Calculated properties

Calculations on PtGeSb2Te5 in P3m1 (-1.5% biaxial strain in the (0001) plane) with DFT-LDA yield a mean density of states in a window of roughly ±0.2 eV centred on E_F of 0.558 states/eV per atom.
Calculations on NaInGeF6 in F-43m with GGA-PBE yield a calculated E_gap of 4.00 eV.
With PET-OMAD-S (machine-learned potential), we obtain for MoWSe6 in #123 a second-order elastic constant C44 of 10.43 GPa and an isotropic Poisson ratio (VRH) of 0.359.
Calculations on a two-dimensional crystal of GeSb2STe3 (+1.6% uniaxial strain along the shortest lattice vector, other dimensions fixed) with MACE-MPA-0 (machine-learned potential) yield a strain-induced change in total energy of 1.223 meV atom⁻¹ and an in-plane uniaxial stress (+ tensile, − compressive) of 1.099 N/m.
Calculations on tetragonal SrZrO3 in I4/mcm (-1.6% uniaxial strain along [001]) with BLYP yield an average electron effective mass of 0.68 m_0.
Calculations on TlAlAs2 in P4/mmm (at 3 GPa) with PBE+D3(BJ) yield a mean atomic volume of 20.3 Å³/atom.
With GGA-PBEsol, we obtain for Ni3Co3Fe2 in #47 a net spin moment of 1.49 μB per atom.
With MACE-MPA-0 (machine-learned potential), we obtain for InPdMg2 in #216 (remark: without LO-TO splitting) a highest optical phonon frequency at Γ of 266 cm⁻¹.